Task: estimate the PBEsol result for orthorhombic Nb4Co3Ni (space group Amm2).
Answer: density of states within about 0.2 eV of the Fermi energy 1.017 states/eV per atom

Task: estimate the WC result for Sc2C (space group P-3m1) (-2.25% biaxial strain in the (0001) plane, other dimensions held).
Answer: density of states within about 0.2 eV of the Fermi energy 0.843 states/eV per atom and mean Fermi speed 2.146 10⁵ m/s

Task: estimate the vdW-DF-cx result for monoclinic La2Pd2Au3 (space group C2/m).
Answer: density of states within about 0.2 eV of the Fermi energy 0.446 states/eV per atom

Task: estimate the WC result for cubic PbTi2NbO6 (space group Fm-3m) (pressure: 8 GPa) (remark: doubtful: a missing or small moment may come from starting with too little spin, or none).
Answer: density of states within about 0.2 eV of the Fermi energy 0.637 states/eV per atom and maximum site-projected spin moment 0.000 μ_B